Computed values

* baddeleyite-type HfO₂, lithium interstitial (Liᵢ), charge 0, spin 1/2, about C1 symmetry, nucleus: Hf with 7 O at 2.07 to 2.25 Å, 3.22 Å from the atom with the most spin: HSE06 (remark: hardly checked against measurements for such a metal; this charge is never the stable one; the orbital term is left out, and may be large; the isotropic part lacks core polarization) A_iso(¹⁷⁷Hf) -17.8 MHz, axial hyperfine constant b of hafnium-177 with A∥ = a + 2b 5.64 MHz